First-principles data

* calcium–chromium neutral-atom pair in isolation, lowest electronic state found, relative to the separated-atom limit: scalar-relativistic CCSD(T) (remark: not checked against measurements) V(r = 0.25 Å) 5735.0 eV, V(r = 0.3 Å) 3744.6 eV, V(r = 0.35 Å) 2519.6 eV, V(r = 0.4 Å) 1752.1 eV, V(r = 0.45 Å) 1263.1 eV, V(r = 0.5 Å) 940.7 eV
* magnesium–copper neutral-atom pair in isolation, lowest electronic state found, relative to the separated-atom limit: scalar-relativistic MP2 (remark: not checked against measurements) V(r = 1.6 Å) 3.733 eV, V(r = 1.8 Å) 1.050 eV, V(r = 2 Å) -0.220 eV, V(r = 2.2 Å) -0.731 eV